First-principles data

DFT (r2SCAN) gives Sc2Pt2Al3Si (space group Cm) an electrons per atom (filled shells, Sc 3d) of 1.9, a band centre from the Fermi level (filled shells, Sc 3d) of -2.33 eV, an electrons per atom (filled shells, Pt 5d) of 9.0, a band centre from the Fermi level (filled shells, Pt 5d) of -4.58 eV, an electrons per atom (filled shells, Al 3p) of 2.4 and a band centre from the Fermi level (filled shells, Al 3p) of -3.67 eV.
DFT (r2SCAN) gives WPdPt4 (space group Pmmm, No. 47) an electrons per atom (filled shells, W 5d) of 4.8, a band centre from the Fermi level (filled shells, W 5d) of -3.64 eV, an electrons per atom (filled shells, Pd 4d) of 9.3, a band centre from the Fermi level (filled shells, Pd 4d) of -2.75 eV, an electrons per atom (filled shells, Pt 5d) of 8.9 and a band centre from the Fermi level (filled shells, Pt 5d) of -3.66 eV.
DFT (r2SCAN) gives Sc13Mg3 (space group Amm2, No. 38) an electrons per atom (filled shells, Sc 3d) of 1.9 and a band centre from the Fermi level (filled shells, Sc 3d) of -0.89 eV.
DFT (r2SCAN) gives Ni2PtIn (space group I-4m2, No. 119) an electrons per atom (filled shells, In 5p) of 2.4 and a band centre from the Fermi level (filled shells, In 5p) of -4.17 eV.
DFT (r2SCAN) gives Sc3InAl (space group Cmcm) an electrons per atom (filled shells, Al 3p) of 2.4 and a band centre from the Fermi level (filled shells, Al 3p) of -2.46 eV.
r2SCAN+rVV10 gives C15H11BrF3NO2S (space group P21, No. 4) an electrons per atom (filled shells, F 2p) of 5.1 and a band centre from the valence band top (filled shells, F 2p) of -6.24 eV.
DFT (r2SCAN) gives LaBO3 (space group P-1, No. 2) an electrons per atom (filled shells, O 2p) of 4.8 and a band centre from the valence band top (filled shells, O 2p) of -2.25 eV.
DFT (r2SCAN) predicts that ZrTa2Co9 (space group R-3m, No. 166) has an electrons per atom (filled shells, Zr 4d) of 3.2, a band centre from the Fermi level (filled shells, Zr 4d) of -2.76 eV, an electrons per atom (filled shells, Ta 5d) of 4.1, a band centre from the Fermi level (filled shells, Ta 5d) of -2.60 eV, an electrons per atom (filled shells, Co 3d) of 7.8 and a band centre from the Fermi level (filled shells, Co 3d) of -2.82 eV.
DFT (r2SCAN) gives LiBaAgSiS4 (space group I-4) an electrons per atom (filled shells, Ag 4d) of 9.9, a band centre from the valence band top (filled shells, Ag 4d) of -3.29 eV, an electrons per atom (filled shells, Ba 5p) of 6.0, a band centre from the valence band top (filled shells, Ba 5p) of -12.64 eV, an electrons per atom (filled shells, Si 3p) of 2.2 and an electrons per atom (filled shells, S 3p) of 5.0.
r2SCAN+U predicts that K2Co(SeO3)2 (space group C2/m, No. 12) has an electrons per atom (filled shells, O 2p) of 5.0 and a band centre from the valence band top (filled shells, O 2p) of -2.78 eV.
r2SCAN+U predicts that Cs2PuBr6 (space group Fm-3m, No. 225) has an electrons per atom (filled shells, Cs 5p) of 6.0, a band centre from the valence band top (filled shells, Cs 5p) of -6.69 eV, an electrons per atom (filled shells, Pu 6d) of 2.4, an electrons per atom (filled shells, Pu 5f) of 4.9, a band centre from the valence band top (filled shells, Pu 5f) of -1.65 eV and an electrons per atom (filled shells, Br 4p) of 5.4.
DFT (r2SCAN) predicts that La2Ag4In5 (space group Immm, No. 71) has an electrons per atom (filled shells, In 5s) of 1.2, a band centre from the Fermi level (filled shells, In 5s) of -5.71 eV, an electrons per atom (filled shells, In 5p) of 2.3 and a band centre from the Fermi level (filled shells, In 5p) of -2.73 eV.
DFT (r2SCAN) gives Ti2Ta4In3C3 (space group C2/c, No. 15) an electrons per atom (filled shells, In 5p) of 2.3, a band centre from the Fermi level (filled shells, In 5p) of -3.59 eV, an electrons per atom (filled shells, C 2p) of 3.3 and a band centre from the Fermi level (filled shells, C 2p) of -4.84 eV.
DFT (r2SCAN) gives Ca3In2N4 (space group C2/c, No. 15) an electrons per atom (filled shells, In 5s) of 0.9, a band centre from the valence band top (filled shells, In 5s) of -6.18 eV, an electrons per atom (filled shells, In 5p) of 1.1, a band centre from the valence band top (filled shells, In 5p) of -2.80 eV, an electrons per atom (filled shells, N 2p) of 4.5 and a band centre from the valence band top (filled shells, N 2p) of -1.74 eV.
DFT (r2SCAN) predicts that V3IrPt2 (space group Imma) has an electrons per atom (filled shells, V 3d) of 3.9, a band centre from the Fermi level (filled shells, V 3d) of -2.04 eV, an electrons per atom (filled shells, Ir 5d) of 7.9, a band centre from the Fermi level (filled shells, Ir 5d) of -3.63 eV, an electrons per atom (filled shells, Pt 5d) of 8.8 and a band centre from the Fermi level (filled shells, Pt 5d) of -4.38 eV.
r2SCAN+rVV10 predicts that C19H15N3O (space group P-1, No. 2) has an electrons per atom (filled shells, N 2p) of 3.4 and a band centre from the valence band top (filled shells, N 2p) of -4.44 eV.
DFT (r2SCAN) predicts that TbCuIn (space group P-62m, No. 189) has an electrons per atom (filled shells, In 5p) of 2.5 and a band centre from the Fermi level (filled shells, In 5p) of -2.44 eV.
DFT (r2SCAN) predicts that YPdAsO (space group P4/nmm, No. 129) has an electrons per atom (filled shells, Y 4d) of 1.4, a band centre from the Fermi level (filled shells, Y 4d) of -4.59 eV, an electrons per atom (filled shells, Pd 4d) of 9.1, a band centre from the Fermi level (filled shells, Pd 4d) of -3.94 eV, an electrons per atom (filled shells, As 4s) of 1.6 and a band centre from the Fermi level (filled shells, As 4s) of -11.78 eV.
DFT (r2SCAN) predicts that Fr2TlEuF6 (space group Fm-3m, No. 225) has an electrons per atom (filled shells, Eu 4f) of 6.2, a band centre from the valence band top (filled shells, Eu 4f) of -0.89 eV, an electrons per atom (filled shells, F 2p) of 5.6 and a band centre from the valence band top (filled shells, F 2p) of -3.08 eV.
r2SCAN+U gives Li5Mn3Cr2O10 (space group P-1, No. 2) an electrons per atom (filled shells, Mn 3d) of 5.0, a band centre from the valence band top (filled shells, Mn 3d) of -3.87 eV, an electrons per atom (filled shells, Cr 3d) of 4.1, a band centre from the valence band top (filled shells, Cr 3d) of -2.11 eV, an electrons per atom (filled shells, O 2p) of 5.1 and a band centre from the valence band top (filled shells, O 2p) of -3.48 eV.
DFT (r2SCAN) gives Zr2Se3 (space group C2/m) an electrons per atom (filled shells, Zr 4d) of 3.0, an electrons per atom (filled shells, Se 4p) of 4.5 and a band centre from the Fermi level (filled shells, Se 4p) of -4.19 eV.
DFT (r2SCAN) predicts that Sr2Ag2NiO2Se2 (space group I4/mmm) has an electrons per atom (filled shells, Ag 4d) of 9.9, a band centre from the valence band top (filled shells, Ag 4d) of -4.07 eV, an electrons per atom (filled shells, Ni 3d) of 8.3, a band centre from the valence band top (filled shells, Ni 3d) of -2.18 eV, an electrons per atom (filled shells, O 2p) of 5.3 and a band centre from the valence band top (filled shells, O 2p) of -2.54 eV.
DFT (r2SCAN) gives Zn4Ga2Al3 (space group P3m1, No. 156) an electrons per atom (filled shells, Al 3p) of 2.4 and a band centre from the Fermi level (filled shells, Al 3p) of -4.64 eV.
r2SCAN+rVV10 gives La5MgTe8 (space group I-4, No. 82) an electrons per atom (filled shells, La 5d) of 2.0, an electrons per atom (filled shells, La 4f) of 0.2, a band centre from the Fermi level (filled shells, La 4f) of -2.72 eV, an electrons per atom (filled shells, Te 5s) of 1.7, a band centre from the Fermi level (filled shells, Te 5s) of -12.09 eV and an electrons per atom (filled shells, Te 5p) of 4.5.